DFT results

Hf6CoBi2 (P-62m), r2SCAN structure by LAK + Boltzmann transport with a constant mean free path (remark: the same calculation in r2SCAN missed its lab check; so anisotropic that a polycrystal's value can lie far from the mean) -> 295 K Hall concentration (unsigned, from the mean Hall coefficient) 0.447 ×10²² cm⁻³
C15 Laves phase TaV2, r2SCAN structure by r²SCAN + SOC + Boltzmann transport with a constant mean free path (remark: the same calculation in r2SCAN missed its lab check) -> 295 K Hall concentration (unsigned, from the mean Hall coefficient) 3.14 ×10²² cm⁻³, Hall-effect mobility at 295 K per nm of carrier mean free path 1.85 cm² V⁻¹ s⁻¹
Y5Ge3 (P63/mcm, no. 193), r2SCAN structure by PBEsol + Boltzmann transport with a constant mean free path (remark: the same calculation in r2SCAN missed its lab check) -> 295 K Hall concentration (unsigned, from the mean Hall coefficient) 0.388 ×10²² cm⁻³, Hall-effect mobility at 295 K per nm of carrier mean free path 3.84 cm² V⁻¹ s⁻¹
Ca3Rh8B6 (Fmmm), r2SCAN structure, axes a < b < c by HSE06 + Boltzmann transport with a constant mean free path (remark: the same calculation in r2SCAN missed its lab check) -> 295 K Hall concentration (unsigned, from the mean Hall coefficient) 1.75 ×10²² cm⁻³, Hall-effect mobility at 295 K per nm of carrier mean free path 1.42 cm² V⁻¹ s⁻¹
Re2C (P63/mmc, no. 194), r2SCAN structure by HSE06 + Boltzmann transport with a constant mean free path (remark: the same calculation in r2SCAN missed its lab check; so anisotropic that a polycrystal's value can lie far from the mean) -> 295 K Hall concentration (unsigned, from the mean Hall coefficient) 22.8 ×10²² cm⁻³, Hall-effect mobility at 295 K per nm of carrier mean free path 0.245 cm² V⁻¹ s⁻¹
Au2HfAl (Fm-3m, no. 225), r2SCAN structure by PBEsol + Boltzmann transport with a constant mean free path (remark: the same calculation in r2SCAN missed its lab check; the lattice has imaginary phonons at 295 K in one or more functionals) -> 295 K Hall concentration (unsigned, from the mean Hall coefficient) 1.77 ×10²² cm⁻³, Hall-effect mobility at 295 K per nm of carrier mean free path 2.62 cm² V⁻¹ s⁻¹
LiRhGa2 (Fm-3m), r2SCAN structure by HSE06 + Boltzmann transport with a constant mean free path (remark: the same calculation in r2SCAN missed its lab check) -> 295 K Hall concentration (unsigned, from the mean Hall coefficient) 9.83 ×10²² cm⁻³, Hall-effect mobility at 295 K per nm of carrier mean free path 0.773 cm² V⁻¹ s⁻¹
Zr2PdH2 (I4/mmm, no. 139), r2SCAN structure by HSE06 + Boltzmann transport with a constant mean free path (remark: the same calculation in r2SCAN missed its lab check) -> 295 K Hall concentration (unsigned, from the mean Hall coefficient) 8.97 ×10²² cm⁻³, Hall-effect mobility at 295 K per nm of carrier mean free path 0.736 cm² V⁻¹ s⁻¹
Pt5TlAs (P4/mmm), r2SCAN structure by LAK + Boltzmann transport with a constant mean free path (remark: the same calculation in r2SCAN missed its lab check) -> 295 K Hall concentration (unsigned, from the mean Hall coefficient) 1.27 ×10²² cm⁻³, Hall-effect mobility at 295 K per nm of carrier mean free path 1.29 cm² V⁻¹ s⁻¹
SrMg (Pm-3m, no. 221), r2SCAN structure by LAK + Boltzmann transport with a constant mean free path (remark: the same calculation in r2SCAN missed its lab check) -> 295 K Hall concentration (unsigned, from the mean Hall coefficient) 6.36 ×10²² cm⁻³, Hall-effect mobility at 295 K per nm of carrier mean free path 0.706 cm² V⁻¹ s⁻¹
marcasite-type cobalt diantimonide, r2SCAN structure, axes c < a < b by r²SCAN + Boltzmann transport with a constant mean free path (remark: this method missed its lab check; so anisotropic that a polycrystal's value can lie far from the mean) -> 295 K Hall concentration (unsigned, from the mean Hall coefficient) 0.811 ×10²² cm⁻³, Hall-effect mobility at 295 K per nm of carrier mean free path 2.91 cm² V⁻¹ s⁻¹
TaTe4 (tantalum tetratelluride) (P4/mcc, no. 124), r2SCAN structure by PBEsol + Boltzmann transport with a constant mean free path (remark: the same calculation in r2SCAN missed its lab check; without dispersion, so weakly bound layers or chains may lie too far apart; so anisotropic that a polycrystal's value can lie far from the mean) -> 295 K Hall concentration (unsigned, from the mean Hall coefficient) 0.444 ×10²² cm⁻³, Hall-effect mobility at 295 K per nm of carrier mean free path 3.33 cm² V⁻¹ s⁻¹
CaNiH3 (Pm-3m), r2SCAN structure by r²SCAN + Boltzmann transport with a constant mean free path (remark: this method missed its lab check) -> 295 K Hall concentration (unsigned, from the mean Hall coefficient) 3.96 ×10²² cm⁻³, Hall-effect mobility at 295 K per nm of carrier mean free path 1.18 cm² V⁻¹ s⁻¹
Ti2InN MAX phase, r2SCAN structure by PBEsol + Boltzmann transport with a constant mean free path (remark: the same calculation in r2SCAN missed its lab check) -> 295 K Hall concentration (unsigned, from the mean Hall coefficient) 1.68 ×10²² cm⁻³, Hall-effect mobility at 295 K per nm of carrier mean free path 2.08 cm² V⁻¹ s⁻¹
SrPtSi (P213), r2SCAN structure by r²SCAN + Boltzmann transport with a constant mean free path (remark: this method missed its lab check) -> 295 K Hall concentration (unsigned, from the mean Hall coefficient) 0.556 ×10²² cm⁻³, Hall-effect mobility at 295 K per nm of carrier mean free path 2.78 cm² V⁻¹ s⁻¹
Lu2Ni2In (P4/mbm), r2SCAN structure by r²SCAN + Boltzmann transport with a constant mean free path (remark: this method missed its lab check; the bands' parts of the mean Hall coefficient nearly cancel, so unequal scattering could change even its sign) -> 295 K Hall concentration (unsigned, from the mean Hall coefficient) 9.45 ×10²² cm⁻³, Hall-effect mobility at 295 K per nm of carrier mean free path 0.423 cm² V⁻¹ s⁻¹